Calculated properties

When the neutral Zn vacancy (V_Zn) (6-fold site) in Zn3Au9La (No. 2) (26-atom cell) is calculated with HSE06, the D(E) averaged from about 0.4 eV below to about 0.4 eV above E_F is 0.280 states/eV per atom.
We ran r2SCAN on Ca substituting for Sr (site 1 of 2) in Sr3Zr2RuO9 (P4/mmm) (1 in 6) and found that its unit-cell parameter a is 4.077 Å, its lattice parameter c is 12.21 Å, its avg. dopant–NN distance (12 neighbors) is 2.884 Å and its atomic volume change ΔΩ/Ω_0 is -0.461 %.
We ran r2SCAN on a neutral C vacancy (next to 1 Mo and 3 Ti) in TiMo2SiC4 (P3m1) (32-atom cell) (remark: doubtful: the cell, or its vacuum, may be too small for this result) and found that its average outward movement of the atoms coordinating the defect site is 0.011 Å and its maximum atomic displacement in the host lattice is 0.589 Å.
When a (110)-oriented film of In5AgMg4 (about 9 Å thick, with Cd for the outermost In) is calculated with HISS (remark: doubtful), the D(E) averaged from about 0.2 eV below to about 0.2 eV above E_F is 0.362 states/eV per atom.
When WV2Si6(001) surface (No. 21) (12.7 Å film) is calculated with r2SCAN+SOC, the calculated energy band gap is 0.00 eV.
We ran PBEsol on NiRu4Y5(110) surface (No. 123) (7.1 Å film) and found that its calculated energy band gap is 0.00 eV.
We ran HSE06@PBE on the (101) surface of Ge2Si (I41/amd) (7.7 Å film, hydrogen-capped) and found that its calculated energy band gap is 1.91 eV.
When NiRu3(11-20) surface (No. 187) (5.3 Å film) is calculated with r2SCAN (remark: doubtful), the mean nearest-neighbour distance is 2.485 Å, the vertical distance between the film's topmost and bottommost nuclei is 3.866 Å and the smallest interatomic separation is 2.411 Å.
When the (110) surface of Mg2ZrRh (P4mm) (6.9 Å film) is calculated with r2SCAN, the mean nearest-neighbour distance is 2.775 Å, the vertical distance between the film's topmost and bottommost nuclei is 4.692 Å and the smallest interatomic separation is 2.574 Å.
We ran PBEsol on Te substituting for Se (site 1 of 3) in Cd2Hg2SSe3 (Pm) (1 in 12) and found that its substitutional energy is 0.30 eV.
We ran PBEsol on Zr substituting for Ta in HfTa2Nb2C5 (R-3m) (1 in 8) and found that its D(E) averaged from about 0.4 eV below to about 0.4 eV above E_F is 0.295 states/eV per atom.
We ran PBEsol on CuTiZr(110) surface (No. 107) (8.6 Å film) and found that its D(E) averaged from about 0.2 eV below to about 0.2 eV above E_F is 1.347 states/eV per atom.
When W6NbCN6 (No. 156) is calculated with PBEsol, the D(E) averaged from about 0.4 eV below to about 0.4 eV above E_F is 0.421 states/eV per atom, the isotropic shear modulus μ (Hill approximation) is 193.4 GPa, the Young's modulus (Voigt–Reuss–Hill average) is 499.2 GPa, the elastic stiffness constant C11 is 684.4 GPa, the elastic stiffness constant C12 is 209.7 GPa and the elastic stiffness constant C13 is 255.0 GPa.
We ran r2SCAN+SOC on Sn2In3RhSr3 (No. 189) (remark: doubtful: it includes the strain energy of another functional's geometry) and found that its formation energy per atom is -0.61 eV atom⁻¹.
When Co4IrRu2 (No. 160) is calculated with PBEsol, the minimum optical phonon frequency ω_min at the Γ point (imaginary modes negative) is 60.46 1/cm.
When a neutral Se-on-S antisite defect (Se_S) (site 3 of 4) in Zn2SSe (No. 6) (32-atom cell) is calculated with HSE06, the calculated largest E_g near the Fermi energy is 2.608 eV and the calculated gap between the highest occupied and lowest unoccupied levels is 2.608 eV.
We ran HISS on the (10-10) surface of VRu3 (P63/mmc) (14.0 Å film) and found that its calculated energy band gap is 0.00 eV.
When RbFr4Br5(001) surface (No. 71) (12.8 Å film) is calculated with HSE06, the specific surface energy is 0.17 J/m².
When a (100)-oriented film of SnLaMg2Ge (about 9 Å thick, with In for the outermost Mg) is calculated with PBEsol, the WF is 3.80 eV.
We ran r2SCAN+SOC on Zn3Ir2Ti3(10-10) surface (No. 189) (6.0 Å film) and found that its WF is 4.13 eV.
We ran MACE-MPA-0 (machine-learned potential) on InSbTe2 (No. 166) and found that its mean atomic volume is 33.6 Å³/atom.
When Cd substituting for In in β-InSe (P63/mmc) (1 in 16) is calculated with rVV10 (remark: doubtful), the substitutional energy is 0.54 eV.
When the neutral C vacancy (V_C) in Ga2Ru2YC (No. 123) (24-atom cell) is calculated with PBEsol, the D(E) averaged from about 0.4 eV below to about 0.4 eV above E_F is 0.437 states/eV per atom.
We ran BEEF-vdW on Al incorporated on the Mo sublattice (Al_Mo) in β-MoB2 (1 in 8) and found that its D(E) averaged from about 0.4 eV below to about 0.4 eV above E_F is 0.246 states/eV per atom.
We ran PBEsol on AgMgBa (No. 62) and found that its formation energy per atom is -0.21 eV atom⁻¹.
We ran PBEsol on ZnMgSi2N4 (No. 82) (remark: doubtful: it relaxed to a cell whose proportions differ from the given one's by over 8%) and found that its mean atomic volume is 10.4 Å³/atom.
When a neutral Se-on-Ge antisite (next to 4 S, 1 Se and 1 Te) in Ge6S3Se2Te (Cm) (36-atom cell, from the pure elements) is calculated with PBEsol (remark: doubtful), the energy of formation is 1.31 eV.
We ran PBEsol on a (11-20)-oriented film of NiF3 (about 10 Å thick, with H for the outermost F) and found that its thickness t measured between outermost atomic centres is 8.550 Å and its minimum distance d_min from a substitution site to any atom in the rest of the slab is 1.423 Å.
When Sb incorporated on the Ag sublattice (Sb_Ag) in chalcopyrite AlAgS2 (No. 122) (1 in 10) is calculated with r2SCAN, the unit-cell parameter a is 5.805 Å, the lattice parameter c is 10.24 Å and the atomic volume change ΔΩ/Ω_0 is 1.579 %.
We ran GAM on Zn6Pt4La (No. 187) and found that its D(E) averaged from about 0.4 eV below to about 0.4 eV above E_F is 0.394 states/eV per atom.
When F incorporated on the N sublattice (F_N) in Pd2Ca4N (No. 139) (1 in 5) is calculated with optB88-vdW, the D(E) averaged from about 0.4 eV below to about 0.4 eV above E_F is 0.458 states/eV per atom.
When SnInPd3 (No. 12) is calculated with r2SCAN, the smallest interatomic separation is 2.677 Å.